Within DFT-HSE06, a vacant antimony site in LaSbS2Br2 in P2_1/c (4e (0.23, 0.66, 0.95)) is found to have a transition level above valence band (+1/-1) of 1.00 eV, a transition level below conduction band (+1/-1) of 1.99 eV, a transition level above valence band (-1/-3) of 2.33 eV and a transition level below conduction band (-1/-3) of 0.66 eV. Within r²SCAN with HSE06 band edges, Li on Mg's site in MgZn3S4 in P-43m (in the growth that favours it most) is found to have a formation energy with Fermi level at valence band top (charge +2) of 1.55 eV, a formation energy with Fermi level at valence band top (charge +1) of 0.83 eV, a formation energy with Fermi level at valence band top (charge 0) of 1.12 eV and a formation energy with Fermi level at valence band top (charge -1) of 1.70 eV. Within DFT-HSE06, interstitial sulfur in Ag4P2S7 in C2/c is found to have a transition level above valence band (+1/0) of 0.29 eV, a transition level below conduction band (+1/0) of 2.61 eV, a transition level above valence band (0/-2) of 2.07 eV and a transition level below conduction band (0/-2) of 0.83 eV. A vacant carbon site complexed with a hydrogen interstitial in 4H-SiC was studied in DFT-HSE06, where its metastable transition level above valence band (+3/+2) equals 0.88 eV, its metastable transition level below conduction band (+3/+2) equals 2.26 eV, its metastable transition level above valence band (+2/+1) equals 0.75 eV and its metastable transition level below conduction band (+2/+1) equals 2.39 eV. Sc2Ba2P2O in I4/mmm was studied in r²SCAN+rVV10, where its nearest neighbours (Sc–O) equals 2.11 Å, its nearest neighbours (Sc–P) equals 2.77 Å and its nearest neighbours (Ba–O) equals 3.20 Å. H vacancy in C8H20Cl4N2Pb in P21/c (site 4e at 0.48 0.71 0.28, in equilibrium with the phases into which the crystal would decompose) was studied in r²SCAN+rVV10 with HSE06 band edges (remark: further charges may be stable; By its imaginary polar vibration the perfect crystal would distort at 0 K, and these numbers are for the undistorted form), where its formation energy with Fermi level in mid gap equals 1.72 eV. The (102) surface of MgAl2SiN4 in I-42m (ending in 2 N over MgAl2Si) was studied in DFT-r2SCAN, where its computed gap at face equals 2.74 eV. Within r²SCAN+rVV10 with HSE06 band edges, manganese replacing calcium in CaSrSe2 in P4/nmm is found to have a unpaired electrons (charge +1) of 4 and a unpaired electrons (charge 0) of 5.